Computed values

crystal, space group, method, result
Mg5Al3, Amm2, DFT-PBE, average distance between Al and its 12 nearest neighbours 3.047 Å
Al2Ni, C2/c, DFT-PBE, average distance between Al and its 12 nearest neighbours 2.679 Å; average distance between Ni and its 12 nearest neighbours 2.673 Å
Al1 Pd2 Pt2 Zn3, Fmm2, DFT-PBEsol, average distance between Al and its 12 nearest neighbours 2.711 Å
Al3 Pd2 Pt2 Zn1, Fmm2, DFT-PBEsol, average distance between Al and its 12 nearest neighbours 2.765 Å